DFT results

SrH$_{2}$Cl$_{4}$ (Fddd) by diffusion Monte Carlo on cohesion (with LDA's fixed nodes) -> DMC cohesive energy 3.14 eV per atom
antifluorite Li$_{2}$S (Fm$\bar{3}$m) by HSE -> calculated direct band gap 5.35 eV